DFT results

We ran DD-PBE0 on HSE06 geometries on the phosphorus-phosphorus pair (P$_{\mathrm{Si}}$–P$_{\mathrm{Si}}$) in α-quartz SiO$_2$ (P3$_2$21) (+1 charge state, S = 1/2, symmetry close to C1) (remark: this charge is never the stable one) and found that its net unpaired spin on all oxygen atoms combined is 0.43 electrons, its net unpaired spin on all phosphorus atoms combined is 0.56 electrons and its net unpaired spin on all silicon atoms combined is 0.01 electrons.